Simulation summary

GaSe (gallium(II) selenide), 2D form / HSE06@PBE / theoretical minimum vertical band gap: 2.700 eV
Nb4CN3 [P3m1], P3m1-type order, 25% pairs of dissimilar atoms / r2SCAN+D3(BJ)-ATM / DOS near EF (about ±0.4 eV): 0.388 states/eV per atom / energy difference ΔE with respect to the P-6m2 ordered configuration: -32.53 meV per atom
HfVO4 [P2_1/c], uniaxial strain ε = -1.6% along [010] / MACE-MPA-0 (machine-learned potential) / strain energy: 1.279 meV per atom / uniaxial stress σ (positive in tension): -2.188 GPa
Ti2IrNiSi2 [P2_1/m], uniaxial strain ε = -1.5% along [001] / PBE / strain energy: 2.565 meV per atom / uniaxial stress σ (positive in tension): -3.654 GPa
Hf2ZrS6 [C2/m], (001) in-plane biaxial strain of -1.5% / PBE+D3(BJ) / V/N: 21.1 A^3/atom
BeZnSeTe [Pmm2], (100) in-plane biaxial strain of +2.4% / LDA / strain energy: 5.684 meV per atom / avg. in-plane stress (+ = tension): 1.689 GPa
CdI2-type hafnium diselenide, 4 GPa / PET-OMat-S+D3(BJ) (machine-learned potential) / minimum optical phonon frequency ω_min at the Γ point (imaginary modes negative): 103.9 1/cm
PbHfO2S [P4/mmm], 6 GPa / PBEsol (remark: without LO-TO splitting) / top zone-centre optical mode: 507 1/cm
Cd5ZnO6 [Cm] / r2SCAN (remark: doubtful: it includes the strain energy of another functional's geometry) / formation energy from the elements: -1.24 eV/atom
In3Al4P3As4 [R3m], at 3 GPa / PET-OMAD-S+D3(BJ) (machine-learned potential) / V/N: 22.4 A^3/atom
NbFeCoSi [F-43m], +3% uniaxial strain along [110], other dimensions held / PBEsol / average nearest-neighbour interatomic distance: 2.505 Å / shortest Fe–neighbor distance in the first coordination shell: 2.507 Å / largest Fe–ligand distance in the first coordination shell: 2.567 Å
RuAsP [Pmn2_1] / PBEsol (remark: without LO-TO splitting) / top zone-centre optical mode: 456 1/cm